- I4/mcm Ta₂Ni (101)/I4/mmm TiAl₃ (101) interface: r2SCAN+rVV10 work of separation 4.48 J/m², shortest distance across 2.31 Å, contact potential -0.0187 eV